Simulation summary

Task: estimate the transition-state theory on ωB97M-V//r2SCAN+rVV10 result for the reaction [C2H2N3]* + MoO2Cl2 → Cl* + [C2H2N3]MoO2Cl at a full inhibitor layer of 1,2,4-triazole (bound by triazole + NH2* → C2H2N3* + NH3; 3.4 per nm²), less one molecule per cell, on amorphous Si$_3$N$_4$ surface with 4.3 NH$_2$ nm⁻² and 4.3 NH nm⁻² (A = 1.16 nm², P = 10 Pa) (remark: not checked against measurements; its edge-sharing tetrahedra may be unusually reactive; one patch of a glass that a learned potential made; the slab has a lower form; with estimated vibrations).
Answer: log10(k/s⁻¹) from the adsorbed state at 400 °C -9.2

Q: What does r2SCAN with HSE06 band edges give for a Ge-on-Mg substitution in magnesia (Fm$\bar{3}$m, no. 225) (chemical potentials referenced to the elemental phases) (remark: not checked against measurements)?
A: The formation energy with the Fermi level at midgap is 4.43 eV and the favored charge state for the Fermi level at the gap center is 2 e.

Q: What does RPBE//rev-vdW-DF2 give for the fragmentation of adsorbed Ta(C$_2$H$_5$)I$_4$ into TaI$_4$ and C$_2$H$_5$ adspecies on Al-terminated Al$_3$Ta(110)?
A: The forward barrier E$_a$,fwd, referenced to the adsorbed reactant is 0.23 eV.

Task: estimate the ωB97M-V//ωB97X-D3(BJ) result for the gas-phase dissociation Al(CH2Ph)Cl2 → Al(CH2Ph)Cl + Cl (remark: not checked against measurements).
Answer: BDE(0 K) 5.14 eV

Task: estimate the LDA on r2SCAN+rVV10 geometries result for a freestanding (100)-oriented tetragonal HfO$_2$ (P42/nmc) thin film with a thickness of 8 cation layers (clean surfaces, biaxial strain ε = -3%, indices of the 3.6 × 3.6 × 5.2 Å bulk cell) (remark: not checked against measurements; the film left that phase as it relaxed, and what it became depends on the search).
Answer: (E$_{slab}$ − N·E$_{bulk}$)/(2A), with E$_{bulk}$ at the same strain as the slab 1.648 J m-2, E − E$_{bulk}$(monoclinic P21/c, unstrained) 581.4 meV per cation and abs. face-to-face vacuum-level offset 0.00 eV

Q: What does r2SCAN+rVV10 give for bis(ethylcyclopentadienyl)ruthenium adsorbed on a full inhibitor layer of butylphosphonic acid (bound by BuPO3H2 → PC4H10O3* + ½ H2; 5.9 per nm²), less one molecule per cell, on Mo(110) (clean surface) (surface cell area 1.54 nm²) (remark: the reference layer relaxed to a lower form)?
A: The minimum C(molecule)–H(inhibitor) distance is 2.49 Å, the vertical distance of the precursor's Ru above the undisturbed layer's highest heavy atom is 2.7 Å and the Bader net charge of the adsorbate is 0.01 e.

Task: estimate the PBE0-D4//rev-vdW-DF2 result for solid Ga(C14H26N3)(Me)2 (C14H26N3 has SMILES CC(C)(C)NCc1ccc(CNC(C)(C)C)[n-]1) (hypothetical molecular crystal isostructural with its aluminum counterpart, space group P$\bar{1}$, 2 formula units per primitive cell) (remark: the same calculation in rev-vdW-DF2 missed its lab check on differences between like compounds).
Answer: static sublimation energy without vibrational contributions 125.5 kJ/mol, enthalpy of sublimation at 298 K, estimated as the static sublimation energy minus 2RT 120.5 kJ/mol and D4 dispersion correction to the static sublimation energy 121.8 kJ/mol

Task: estimate the B2GP-PLYP-D3(BJ)//ωB97X-D3(BJ) result for gaseous RuH⁺ (quintet, cation of: ruthenium monohydride) (remark: a ground state's spin is unsure).
Answer: spin-state splitting E$_{triplet}$ − E$_{quintet}$ (no ZPE) 0.05 eV

Task: estimate the DFT-r2SCAN result for N_O in low-density a-InGaZnO$_4$ (4.75 g/cm³) (parent site O, CN = 3: Ga 1.82 Å, In 2.15 Å, In 2.16 Å, Fermi level: CBM, references: ½N$_2$, ½O$_2$) (remark: a learned potential made the glass; not checked against measurements, and a related check on crystals missed; a single hole may be bound too weakly; one site in one model).
Answer: E$_f$ (q = 0) 4.56 eV

Task: estimate the PW6B95-D3(BJ)//ωB97X-D3(BJ) result for the product complex of the gas-phase abstraction MoF6 + CH3 → MoF5 + CH3F (doublet) (remark: not checked against measurements).
Answer: enthalpy relative to the separated reactants at 298 K -160.4 kJ/mol

Q: What does r2SCAN molecular dynamics give for a recoiling Al atom in AlN (P63mc) (wurtzite structure, bonded to 4 N, 192-atom cell at 0 K, kicked along [0.78 0.11 -0.89 -1], 52° from pointing at a bonded neighbour, on a line that passes 1.0 Å from the Al atom 4.2 Å ahead) (remark: not checked against measurements; from the kinematics of one head-on collision with a free atom)?
A: The threshold Xe ion energy for any lasting displacement damage is 72.5 eV and the threshold electron energy for any lasting knock-on damage is 370 keV.

Q: What does a collision-limit estimate on ωB97M-V//PBE0-D3(BJ) give for the gas-phase reaction AgCl(NH3) → AgCl + NH3 (remark: not checked against measurements)?
A: The upper-limit estimate of log10(k$_∞$ / s⁻¹) at T = 200 °C is 4.2, the upper-limit estimate of log10(k$_∞$ / s⁻¹) at T = 300 °C is 6.4 and the upper-limit estimate of log10(k$_∞$ / s⁻¹) at T = 400 °C is 8.0.